DFT results

Formula & System & Method & Remark & Initial-state In 1s binding-energy shift (relative to its element's mean in the defect-free film) [eV] & Initial-state In 1s binding-energy shift (relative to the same atom without the defect) [eV] \\
\hline
a-InZnO (In:Zn = 5:1) & In atom (neighbours O at 2.03, 2.12 and 2.19 Å; H at 1.78 Å; nearest metal Zn at 3.30 Å; 1.78 Å from the defect) at an O vacancy holding one H (charge +1; as H on metal; the missing O was bonded to 4 In; nearest metals In at 2.0 Å, In at 2.4 Å, In at 2.5 Å, In at 2.7 Å and Zn at 3.1 Å) & r2SCAN meta-GGA & not checked against measurements; a learned potential made the glass; without the cell's charged background, about 0.2 eV higher per unit of positive charge; with the core hole its sign may differ & 0.66 & 0.31 \\